Computed values

Within transition-state theory with Eckart tunneling on ωB97M-V//ωB97X-D3(BJ) (ωB97X-V for some structures), the gas-phase oxidative addition Ru(cymene) + HF → RuH(cymene)F (cymene: p-cymene) (remark: this method missed its lab check on rates; needs a change of spin, so may be far slower; may be far slower at low pressure) is found to have a log10 of the per-collision reaction probability at 100 °C for the triplet pathway in the high-pressure limit of -7.2, a log10 of the per-collision reaction probability at 200 °C for the triplet pathway in the high-pressure limit of -6.4, a log10 of the per-collision reaction probability at 300 °C for the triplet pathway in the high-pressure limit of -5.9 and a log10 of the per-collision reaction probability at 400 °C for the triplet pathway in the high-pressure limit of -5.5.
AlLuSi [#63] (J ⟂ [100] within the (011) surface plane, single crystal, Fuchs-Sondheimer-type diffuse surfaces with p = 0) was studied in r2SCAN + a Boltzmann size-effect model (remark: not checked against measurements; its bulk resistivity comes from a calculation that missed its lab check), where its electrical resistivity as a 5 nm thin film at 295 K equals 50.5 μΩ·cm, its electrical resistivity as a 10 nm thin film at 295 K equals 37.6 μΩ·cm and its electrical resistivity as a 20 nm thin film at 295 K equals 30.4 μΩ·cm.
Within B3LYP-D4/C-PCM with no outer waters, [Co(C3H4N2)2(OH)(H2O)3]+ (solvent: water) (octahedral, quartet, ligand bound by 2 ring N, protonated at ring N ×2; ligand, in any protonation state: pyrazole) is found to have an O-H bond distance (most positive H) of 0.971 Å, a vibrational zero-point energy of 606.6 kJ mol⁻¹ and a number of atoms coordinated to Co of 6.
Within binary-encounter-Bethe (BEB) theory on G0W0 levels//ωB97X-D3(BJ), gaseous AuCl(PMe3) (name: chloro(trimethylphosphine)gold) (remark: not checked against measurements) is found to have a Maxwellian electron-impact ionization rate coefficient at Te = 2 eV of 8.3e-16 m³/s, a Maxwellian electron-impact ionization rate coefficient at Te = 3 eV of 6.1e-15 m³/s, a Maxwellian electron-impact ionization rate coefficient at Te = 5 eV of 3.6e-14 m³/s and a Maxwellian electron-impact ionization rate coefficient at Te = 10 eV of 1.8e-13 m³/s.
the elementary step Ru(dmbd)(CO)3* → Ru(CH3C(CH)C(CH2)CH3)(CO)3* + H* on NH-precovered Ru(0001) (3.8 NH/nm²) (1.59 nm² cell, dmbd: 2,3-dimethylbutadiene) was studied in RPBE//rev-vdW-DF2 (remark: a ligand is bound by another atom than usual; DFT didn't follow the whole path), where its ETS − EIS, with the adsorbed reactant as initial state equals 0.79 eV.
Within HSE06 ΔSCF on r2SCAN geometries, an In atom (with a share of the trapped electrons; neighbours O at 2.13, 2.19, 2.19 and 2.22 Å; nearest metal In at 3.01 Å; 1.68 Å from the defect) at an O vacancy (charge 0; the missing O was bonded to 3 In; nearest metals In at 1.7 Å, In at 1.9 Å, In at 2.0 Å, In at 3.6 Å and Zn at 3.7 Å) in amorphous In-Ga-Zn oxide (In:Ga:Zn = 3:1:1) (remark: not checked against measurements; a learned potential made the glass) is found to have an indium 3d core-level binding energy minus its mean value in the film without defects of -0.10 eV.
Within r²SCAN, an O atom (bonded to 1 In and 3 Zn; 3.43 Å from the defect) at an O vacancy holding one H (charge -1; as H on metal; the missing O was bonded to 1 Ga and 2 Zn; nearest metals Ga at 1.6 Å, Zn at 1.7 Å, Zn at 2.3 Å, Zn at 3.1 Å and Zn at 3.2 Å) in amorphous multicomponent oxide with In, Ga and Zn cations in a mole ratio of 1:1:4 (remark: such values missed their lab check; a learned potential made the glass; metals trap two of the electrons, and in HSE06 such forms are almost never as stable as charge +1) is found to have an electric quadrupole coupling constant C_Q of the O-17 nucleus of 3.74 MHz and an electric field gradient asymmetry parameter of 0.75.
Within HSE06 ΔSCF on r2SCAN+rVV10 geometries, an O atom (in C8H19O3Ti; bonded to H and Ti, and to Ti of the surface; donating an H bond to O) of the adsorbed product of the step O-Ti(OtBu)3* + H2O → O-Ti(OH)(OtBu)2* + tBuOH (earlier: Ti(OtBu)4 binds at O-H and loses OtBu as tBuOH) on hydroxylated anatase TiO2(001), with 4.7 terminal OH per nm² (coverage 0.78 per nm²) (remark: its lab check passed, but had no case like this; the real surface's full reconstruction is left out; the product may have lower forms) is found to have a binding energy Eb of the oxygen 1s level with respect to the vacuum level of the surface without adsorbates (calibrated to one measured line) of 537.00 eV and a binding energy offset of the oxygen 1s photoemission peak from the substrate's own peak of 1.25 eV.
Within LAK on r2SCAN geometries, an O atom (bonded to 1 In and 2 Ga at 1.85 to 2.18 Å) in amorphous indium gallium oxide with an atomic In:Ga ratio of 2:1 (melt-quench model no. 8, without defects) (remark: such values missed their lab check; a learned potential made the glass) is found to have an electric quadrupole coupling constant C_Q of the O-17 nucleus of 6.59 MHz.
Si–F hydrolysis of SiH3-F (aqueous, HF-assisted) (associative attack at 1 molar etchant, with 3 more water molecules included explicitly) was studied in ωB97M-V/C-PCM//B3LYP-D4 (remark: this method missed its lab check), where its relative Gibbs energy of the post-reaction complex (25 °C, separated reactants as zero) equals 47.9 kJ mol⁻¹.
Within r2SCAN+rVV10 on r2SCAN geometries, cleavage fracture on a (111) plane decorated with Ge_Ir substitutional defects in Ir [#225] (germanium sheet concentration 3.91/nm², equivalent to 1 in every 4 primitive planar cells, neutral supercell, split at an interlayer distance of 2.22 Å) (remark: not checked against measurements) is found to have a relaxed W_sep (total for the two surfaces) of 5.17 J/m^2.
P on C's site at the C core of the Frank partial of vacancy type in SiC [P63mc] (4H polytype, Burgers vector 1/4[0001], line along ⟨11-20⟩, fault plane (0001), lowest core structure found, one defect per 12.3 Å of line) was studied in dielectric-dependent r2SCAN hybrid on r2SCAN geometries (remark: the same calculation in r2SCAN missed its lab check in Si), where its segregation energy to the dislocation for charge state +1, sign chosen so that positive means attraction equals 2.44 eV.